DFT results

Compound & Space group & Case & Method & Result \\
\hline
(010) orthorhombic molybdenum nickel boride surface & - & slab thickness = 4.5 Å & r2SCAN & average DOS within approximately ±0.2 eV of the Fermi level 0.274 states/eV per atom \\
(100) monoclinic ordered MgSe$_{0.4}$Te$_{0.6}$ surface & C2/m, No. 12 & slab thickness = 4.6 Å & PBE0@PBE & E$_{vac}$ − E$_{VBM}$ 6.27 eV \\
monoclinic BiSbSTe$_2$ & C2/m, No. 12 & freestanding sheet, 1-layer slab & PBE+D3(BJ) & cleavage energy E$_{cl}$ 0.42 J/m² \\
monoclinic AlGa$_2$InO$_6$ & Cm, No. 8 & neutral Ga-site vacancy (site 2 of 2), 30-atom supercell & PBE & avg. 1NN radial relaxation around the defect (+ outward, − inward) 0.068 angstrom; largest displacement magnitude among host-lattice atoms 0.203 angstrom \\